Computed values

second transition state in the aqueous cleavage of the P-O bond of PH(O)(OCH2CH3)-OCH2CH3 by acid hydrolysis with H3O⁺, 3 further explicit waters, etchant at 1 mol/L, associative path; at this point: H transfer by B3LYP-D4/C-PCM => distance between the central P and the leaving O 1.609 angstrom, magnitude of the unstable-mode frequency 548 cm^-1
gaseous POF⁺, doublet, cation of: fluorooxophosphorus by ωB97X-D3(BJ) => phosphorus–oxygen distance 1.454 angstrom, phosphorus–fluorine distance 1.508 angstrom, angle between the P–F and P–O bonds 123 degrees